{"compound": "hydroxylated (0001) surface of α-Al2O3 with a bridging OH density of 15.3 nm⁻²", "system": "reaction O-H* + O-SiH2I* → (O)2SiH2* + HI (later ligand exchange; following O-H* + SiH2I2 → O-SiH2I* + HI; the grafted Si is bonded to one O of the surface), 1.37 nm² supercell", "method": "ωB97M-V//r2SCAN+rVV10", "remark": "r2SCAN+rVV10 missed its lab check on barriers; a lower path may exist; the products lie above the transition state; the saddle covers only part of the step", "ΔE‡ [eV]": 0.69}
{"compound": "ordered Sc0.125Al0.875N", "space_group": "#8", "system": "rhenium incorporated on the scandium sublattice (Re_Sc), atomically ordered alloy", "method": "DD-RSH-CAM", "remark": "spin-orbit coupling matters here, and is left out; less sure for a partly filled d or f shell", "(3+/2+) defect level above the top of the valence band [eV]": 1.23, "(3+/2+) defect level below the bottom of the conduction band [eV]": 4.79, "(2+/+) defect level above the top of the valence band [eV]": 3.13, "(2+/+) defect level below the bottom of the conduction band [eV]": 2.88, "(+/0) defect level above the top of the valence band [eV]": 3.99, "donor ionization energy (+/0) [eV]": 2.02}
{"compound": "Al(C2H5)F2* on Al/Rh-terminated RhAl(110)", "method": "RPBE//rev-vdW-DF2", "remark": "the same calculation in rev-vdW-DF2 missed its lab check on binding energies", "G_ads (harmonic), 10 Pa, 200 °C [eV]": 0.31, "G_ads (harmonic), 10 Pa, 300 °C [eV]": 0.59, "G_ads (harmonic), 10 Pa, 400 °C [eV]": 0.87}
{"compound": "amorphous mixed oxide of indium, gallium and zinc in the atomic proportions 2:1:3", "system": "O atom (bonded to 3 In and 1 Zn at 1.94 to 2.38 Å), pristine, quenched model 2", "method": "HSE06 on r2SCAN geometries", "remark": "such values missed their lab check; a learned potential made the glass", "¹⁷O QCC (C_Q) [MHz]": 4.79}
{"compound": "an O vacancy with added 2 H near the interface of amorphous SiO2 on amorphous InGaZnO4", "system": "0.3 Å into the amorphous SiO2 from interface 1", "method": "HSE", "remark": "one site in one model; not checked against measurements", "total binding energy with respect to 2 isolated H atoms (positive = stable), with the charge state held at +1 [eV]": 3.52, "total binding energy with respect to 2 isolated H atoms (positive = stable), with the charge state held at 0 [eV]": 5.03}
{"compound": "isolated Co atom on a suspended pristine 1T-PtS2 monolayer", "system": "at the transition state for crossing the sheet", "method": "r2SCAN+rVV10", "distance from the sheet's mid-plane [Å]": 0.17, "Bader partial charge of cobalt [e]": 0.82, "Hirshfeld spin moment of Co [μB]": 2.13, "total magnetisation [μB]": 3, "nearest-neighbour Co–S distance [Å]": 2.15, "nearest-neighbour Co–Pt distance [Å]": 2.27}
{"compound": "hydroxylated monoclinic ZrO2(-111) with 4.5 bridging OH nm⁻²", "system": "MoO2Cl2 adsorbed on a full inhibitor layer of ethanol (bound by EtOH + OH* → C2H5O* + H2O; 4.5 per nm²), surface cell area 1.33 nm²", "method": "ωB97M-V//r2SCAN+rVV10", "remark": "not checked against measurements; includes a rearrangement of the surface", "molecular ΔE_ads (negative for binding) [eV]": -2.13}
{"compound": "NaAuGe", "space_group": "Imm2", "system": "r2SCAN structure, axes a < b < c", "method": "PBEsol + Boltzmann transport with a constant mean free path", "remark": "the same calculation in r2SCAN missed its lab check; so anisotropic that a polycrystal's value can lie far from the mean", "ordinary low-field Hall coefficient R_H for B ∥ a at 295 K (negative for electrons) [×10⁻¹⁰ m³/C]": 1.59, "ordinary R_H at 295 K (H ∥ b, low-field limit, negative if electron-like) [×10⁻¹⁰ m³/C]": 2.00, "normal Hall coefficient at 295 K in a weak magnetic field parallel to c (negative for n-type conduction) [×10⁻¹⁰ m³/C]": 4.48, "direction-averaged initial slope dρ_H/dB of the ordinary Hall resistivity at 295 K (negative if electron-like) [×10⁻¹⁰ m³/C]": 2.69}
{"compound": "Al(NMe2)3 adsorbed on bare Ge(100), with buckled dimers (p(2×2))", "system": "adsorbed as the whole molecule, 0.78 per square nanometre", "method": "rev-vdW-DF2//r2SCAN+rVV10", "remark": "the same calculation in r2SCAN+rVV10 missed its lab check; counts from the monomer, though the vapour can be largely dimers", "adsorption energy (negative if bound) [eV]": -2.22}
{"compound": "gas-phase dissociative electron attachment e⁻ + Hdmae → NMe2 + CH2CH2OH⁻", "system": "parent molecule: 2-dimethylaminoethanol", "method": "ωB97M-V//ωB97X-D3(BJ)", "remark": "not checked against measurements", "0 K thermochemical threshold energy [eV]": 2.75}
{"compound": "monoclinic HfO2", "space_group": "P21/c", "system": "C on O's site next to interstitial H, charge +3, at a 3-fold site of O, C1 symmetry", "method": "r²SCAN", "C–H bond length at the defect [Å]": 1.080, "total spin moment m_spin [μB]": 0}
{"compound": "α-quartz SiO2", "system": "aluminum-sulfur pair (Al_Si–S_O), charge -1, atom: Al with 3 O at 1.71 to 1.73 Å and 1 S at 2.21 Å, part of the defect", "method": "r²SCAN", "QTAIM atomic charge of Al in the ground state [e]": 2.46}
{"compound": "reaction RuCl* → Ru* + Cl* on Ru/Si-terminated CsCl-type RuSi(110)", "method": "r2SCAN+rVV10//rev-vdW-DF2", "remark": "this method puts whole depositions too far uphill", "reaction energy with each species adsorbed separately [eV]": 0.69}
{"compound": "cubic (B1) Al0.75Sc0.25N with 6.25% Zn on the cation sublattice and 2.08% compensating vacancies on the N sublattice", "system": "relaxed lattice parameters and positions (zero stress), one Al33Sc12Zn3N47 SQS, no configurational averaging", "method": "r2SCAN+rVV10", "remark": "not checked against measurements", "a [Å]": 4.188}
{"compound": "silicon-doped Hf0.5Zr0.5O2, antipolar orthorhombic phase (Pbca), dopant concentration 6.25% of cation sites", "system": "relaxed lattice parameters and positions (zero stress), one Hf15Zr15Si2O64 SQS, no configurational averaging", "method": "r2SCAN+rVV10", "O effective coordination number": 3.2, "mean bond distance of O to its bonded neighbours [Å]": 2.092}
{"compound": "gaseous WSCl3", "system": "name: trichlorosulfidotungsten", "method": "ωB97X-D3(BJ)", "W Hirshfeld charge [e]": 0.46, "S Hirshfeld charge [e]": -0.13, "minimum Hirshfeld atomic charge q(Cl) [e]": -0.12, "maximum Hirshfeld partial charge among the Cl atoms [e]": -0.09, "Hirshfeld N_α − N_β for the W atom": 0.76, "Hirshfeld N_α − N_β for the S atom": 0.00}
{"compound": "AlN in the amorphous state", "system": "reaction Al-N + NH3 → Al-NH2 + H-N of one molecule with one Al-N bond, at one representative 1.9 Å Al–N bond, attacked Al coordinated by 4 N, leaving N by 4 Al at 112°, 116° and 121° to that bond", "method": "r2SCAN+rVV10", "remark": "a learned potential made the glass; other bonds change too", "zero-point shift in the energy of the molecular precursor state at the bond (free gas and empty glass as reference) [eV]": 0.14}
{"compound": "TaF5 adsorbed on Si(111), with one H on each top Si atom", "system": "coverage 0.87 per nm², intact", "method": "r2SCAN+rVV10", "Bader charge on the adsorbate (net, positive for electron loss) [e]": -0.12, "adsorption-induced vacuum level shift [eV]": 0.38}
{"compound": "BBB* dissociation to B2* + B* on the IrAl(110) surface exposing both Al and Ir", "method": "optB88-vdW//rev-vdW-DF2", "remark": "the same calculation in rev-vdW-DF2 missed its lab check", "E_TS − E_IS, with the adsorbed reactant as initial state [eV]": 1.21}
{"compound": "aqueous conversion of [Ru(S2O3)(H2O)5]⁺ (octahedral, doublet, ligand bound by 1 S) to [Ru(S2O3)(H2O)4]⁺ (octahedral, doublet, ligand bound by 1 S and 1 sulfuryl O)", "system": "balanced by liquid water; ligand, in any protonation state: thiosulfate", "method": "r2SCAN-D4/SMD//B3LYP-D4 with no outer waters", "remark": "not checked against measurements", "standard Gibbs free energy change at 25 °C [kJ/mol]": 12.1}
{"compound": "clean Ru(0001) surface", "system": "Cl atom (bonded to 3 Ru of the surface) of reacted SiCl4 (split into Cl3Si (on Ru) and Cl (on Ru)), coverage 0.99 × 10¹⁴ cm⁻²", "method": "r2SCAN ΔSCF on r2SCAN+rVV10 geometries", "remark": "not checked against measurements; other products may be lower", "Cl 2p3/2 BE shift (after adding the work function of the surface without adsorbates, reference: Cl attached to Si in SiCl4 vapor) [eV]": -2.87, "initial-state Cl 2p3/2 chemical shift referenced to Si-bonded Cl in the free SiCl4 molecule, after adding the surface's pre-adsorption work function [eV]": 0.56, "final-state contribution to the Cl 2p3/2 core-level shift relative to Cl bonded to Si in gas-phase SiCl4, with the work function of the adsorbate-free surface added [eV]": -3.43}
{"compound": "rearranged hydroxylated hexagonal La2O3(0001) surface with OH groups, after substitution of Br for 2.5 OH per nm²", "system": "reaction OH(surface) + HBr(g) → Br(surface) + H2O(g), 1.20 nm² supercell", "method": "rev-vdW-DF2//r2SCAN+rVV10", "remark": "not checked against measurements; a rebuilt layer, which a real surface needn't reach", "cumulative average reaction energy up to this coverage, starting from zero [eV]": -1.13, "mean energy of reaction for raising the coverage from 0.8 per nm² to this value [eV]": -0.95}
{"compound": "clean Pt(111) surface", "system": "reaction Ru(tmm)(CO)3 → C7H5O3Ru* + H* (by C-H scission; Ru(tmm)(CO)3 = tricarbonyl(trimethylenemethane)ruthenium) at a full inhibitor layer of (dimethylamino)trimethylsilane (bound by SiMe3(NMe2) → SiC5H14N* + ½ H2; 1.8 per nm²), 1.67 nm² surface unit cell, gas-phase pressure of 10 Pa", "method": "transition-state theory on r2SCAN+rVV10", "remark": "not checked against measurements; other bonds change too; the inhibitors move aside, over an unknown barrier; with estimated vibrations", "log₁₀ of the net reaction rate per surface site (s⁻¹) at 150 °C, side reactions ignored": -10.1, "log₁₀ of the net reaction rate per surface site (s⁻¹) at 250 °C, side reactions ignored": -8.6, "log₁₀ of the net reaction rate per surface site (s⁻¹) at 350 °C, side reactions ignored": -7.5}
{"compound": "bare NiAl(110) surface", "system": "surface Ni atom (bonded to 6 Al and 4 Ni, and to Al of the adsorbate; 0.2 Å below the adsorbate-free surface's top heavy atom) beside intact adsorbed Al(NMe2)3, coverage 1.08 × 10¹⁴ cm⁻²", "method": "RPBE ΔSCF on r2SCAN+rVV10 geometries", "remark": "its lab check passed, but had no case like this", "Ni 2p3/2 XPS peak position on a Fermi-referenced binding-energy scale calibrated with one measured line [eV]": 853.07, "Ni 2p3/2 BE shift from the substrate signal [eV]": 0.20}